Task: estimate the LDA result for hexagonal diamond Si (P63/mmc).
Answer: total-energy difference E − E_I-43m -90.14 meV atom⁻¹